The reaction HCl(g) → HCl(surface, split or whole) on hydroxylated monoclinic HfO2(001), with 7.6 bridging OH per nm², after adsorbing 3.8 HCl per nm² (1.05 nm² cell) was studied in r2SCAN+rVV10 (remark: not checked against measurements), where its mean energy of reaction for building up this coverage from zero equals -1.60 eV and its average reaction energy from 1.9 per nm² to this coverage equals -1.45 eV.
Within r²SCAN, V_O defect in the interface region of a-Al2O3 on a-InGa3Zn2O8 (6.3 Å into the amorphous InGa3Zn2O8 from interface 1, at a site bonded to 1 Ga + 2 In + 1 Zn, Fermi level at the VBM of amorphous InGa3Zn2O8, against O2 molecules) (remark: one site in one model; a lower structure may be missing; not checked against measurements) is found to have an E_form(q = +2) of -0.89 eV.
Within optB88-vdW//r2SCAN+rVV10, the reaction Si-H* + SnCl4 → Si-Cl* + SnHCl3 on H-passivated Si(100)-2×1 with each dimer atom bonded to one H (1.18 nm² cell) (remark: r2SCAN+rVV10 missed its lab check on barriers) is found to have an activation energy from the adsorbed state of 0.92 eV and an apparent barrier (transition state vs. separated reactants) of 0.41 eV.
Within optB88-vdW//rev-vdW-DF2, the reaction H2* → 2 H* on Mo(321) precovered with 7.2 C per nm² (1.11 nm² cell) (remark: not checked against measurements; the surface itself rearranges) is found to have a Δ_rE for separately adsorbed species of -0.71 eV.
aqueous-phase [La(C2H4O7P2)(H2O)5]− (distorted dodecahedral, singlet, ligand bound by 3 phosphoryl O, protonated at alcohol O; ligand, in any protonation state: 1-hydroxyethane-1,1-diphosphonate) was studied in ωB97M-V/SMD//B3LYP-D4 with no outer waters, where its E(HOMO) equals -8.826 eV, its lowest virtual orbital energy ε_L (possibly a diffuse state) equals 0.427 eV, its gas-to-solution transfer energy (continuum solvent model) equals -710.8 kJ mol⁻¹ and its total dipole moment (COM origin) equals 39.58 D.
Within r2SCAN-D4/SMD//B3LYP-D4 with 12 explicit outer waters, the reaction [Cd(H2O)7]²⁺ + NO3⁻ ⇌ [Cd(NO3)(H2O)5]⁺ + 2 H2O in aqueous solution (ligand, in any protonation state: nitrate) (remark: the same calculation in ωB97M-V/SMD missed its lab check; the method's mean absolute error on like measurements is 1.9 log units) is found to have a log K for binding at 25 °C of 2.4.
Within RPBE//rev-vdW-DF2, the decomposition of surface-bound HCHO to surface-bound CH2 and oxygen adatom on Ru(10-15) (remark: not checked against measurements) is found to have a Δ_rE for separately adsorbed species of -0.78 eV.
An In atom (bonded to 5 O at 2.09 to 2.19 Å) in non-crystalline In–Ga–Zn oxide with [In]:[Ga]:[Zn] = 1:1:4 (defect-free, quenched sample 4) was studied in LAK on r2SCAN geometries (remark: such values missed their lab check, which had only other elements; a learned potential made the glass), where its ¹¹⁵In nuclear quadrupole coupling constant (C_Q) equals 294 MHz.
Within PBEsol on r2SCAN+rVV10 geometries, an unsupported 8-cation-layer Hf0.5Zr0.5O2 (011) slab cleaved from the antipolar Pbca phase (indexed on a 10.0 × 5.2 × 5.1 Å cell, Hf and Zr in alternate planes, bare) (remark: not checked against measurements) is found to have an E_surf (mean of both faces) of 1.71 J m⁻², an E − E(bulk monoclinic P21/c) of 527.4 meV per cation, a bulk energy of the parent phase with respect to monoclinic P21/c bulk of 40.9 meV per cation and an absolute vacuum-level difference between the two surfaces of 0.04 eV.
Within PBE0-D3(BJ)/SMD//B3LYP-D4, the reaction HF + GeH2(OH)(SiH3) → GeH2F(OH) + SiH4 in aqueous solution (undissociated molecules at 1 mol/L in pure water, no explicit solvent) (remark: checked against only a few measurements; the continuum hydrates HF too weakly) is found to have a Gibbs free energy change for the reaction at 25 °C of -51.2 kJ mol⁻¹.
Within r2SCAN with spin–orbit coupling + Boltzmann transport, fluorite-type PtAl2 [Fm-3m, No. 225] (remark: the same calculation in r2SCAN missed its lab check) is found to have a phonon-limited electrical resistivity at 295 K of 7.62 uOhm cm, a phonon-limited electrical resistivity at 373 K of 9.93 uOhm cm and a phonon-limited electrical resistivity at 673 K of 18.6 uOhm cm.
Within r²SCAN, an ordered alloy with Be substituting for 1 of 8 Al atoms in AlN [P6_3mc, No. 186] (wurtzite structure, neutral Al7BeN8 cell of symmetry P3m1, in tension along [0001], other stresses relaxed) is found to have a Be-N bond length (most elongated bond of this type) under a tensile strain of 0% of 1.828 Å, a Be-N bond length (most elongated bond of this type) under a tensile strain of 1% of 1.794 Å, a Be-N bond length (most elongated bond of this type) under a tensile strain of 2.5% of 1.770 Å, a Be-N bond length (most elongated bond of this type) under a tensile strain of 5% of 1.788 Å, a Be-N bond length (most elongated bond of this type) under a tensile strain of 7.5% of 1.844 Å and a Be-N bond length (most elongated bond of this type) under a tensile strain of 8.8% of 1.889 Å.
As on Si's site next to a vacancy of Si in α-quartz SiO2 [P3221] (charge 0, spin 1/2, about C1 symmetry, nucleus: O with 1 O at 1.33 Å and 1 Si at 1.69 Å, part of the defect, 1.33 Å from the atom with the most spin) was studied in HSE06, where its p-orbital spin population in the atom's PAW sphere equals 0.207 electrons.
An O atom (bonded to 4 Zn; 3.71 Å from the defect) at interstitial H (charge -1; as a hydroxyl; nearest metals Zn at 2.3 Å, Zn at 2.5 Å, Ga at 2.6 Å, Zn at 2.6 Å and Ga at 2.7 Å) in a-InGaZnO4 was studied in r²SCAN (remark: such values missed their lab check; a learned potential made the glass; metals trap two of the electrons, and in HSE06 such forms are almost never as stable as charge +1), where its oxygen-17 quadrupolar coupling C_Q equals -1.89 MHz and its asymmetry parameter of the nuclear quadrupole interaction equals 0.88.
Within r²SCAN, a defect pair of a substitutional fluorine impurity at the oxygen site and an interstitial hydrogen atom in Si2N2O [Cmc2_1, No. 36] (charge -2, C1 symmetry, atom: the defect's F, with 1 Si as neighbours) (remark: the structure may be metastable in r2SCAN) is found to have an on-site IFC along the stiffest principal axis (rest of the lattice fixed) of 15.9 eV/Å², an intermediate principal value of the onsite force-constant tensor Φ_ii (all other atoms clamped) of 6.17 eV/Å² and an on-site IFC (softest axis, other atoms fixed) of 3.74 eV/Å².
a free-standing SnO2(001) thin film (rutile, P42/mnm, 10 cation layers) (bare) was studied in one-shot HSE06 on r2SCAN+rVV10 orbitals and geometries (remark: this method missed its lab check; the k-mesh can miss a band edge), where its ionisation energy from the bulk band edge (mean of both faces) equals 7.49 eV.